an orthorhombic SrAu2SnS4(011) slab (C2221, no. 20) was studied in r2SCAN, where its surface energy equals 0.21 J m⁻².

Within r2SCAN, a tetragonal MnFePd6(100) slab (P4/mmm, no. 123) is found to have a surface energy of 1.77 J m⁻².

Within DD-r2SCANH with spin-orbit coupling, monoclinic Cu2ZrSe3 (C2/m, no. 12) is found to have a calculated bandgap of 1.01 eV.

Within r2SCAN+rVV10, an orthorhombic SrBi2(131) slab (Cmcm, no. 63) is found to have a surface energy of 0.58 J m⁻².

trigonal Zr8In4N5 (P3m1, no. 156) (no spin) was studied in r2SCAN, where its formation enthalpy equals -1.17 eV/atom.

τ-Ni23B6 was studied in r2SCAN, where its G-modulus equals 97 GPa and its tensile modulus equals 256 GPa.

Within r2SCAN+rVV10, tetragonal BeIn2Se4 (I-42m, no. 121) is found to have a formation enthalpy of -0.75 eV/atom.

a monoclinic Li2TlBr5(001) slab (Cm, no. 8) was studied in r2SCAN+rVV10 (remark: perhaps lowered by a distortion), where its surface energy equals 0.15 J m⁻².